{"formula": "2×1-reconstructed (100) face of silicon with one hydrogen atom chemisorbed on every dimer atom", "case": "band of the bend of CH bonded to two C and Ru (mixed with the skeletal bend at CH bonded to two C and Ru; the 6th highest in wavenumber of 6 such; 5 modes per cell) at the reacting site after the step Si-H* + RuCp2 → Si-Ru(C5H5)* + CpH, cell area 1.2 nm²", "xc": "r²SCAN+rVV10", "remark": "the product may have lower forms", "harmonic wavenumber (intensity-weighted mean) [cm-1]": 830, "harmonic wavenumber with D in place of H [cm-1]": 656}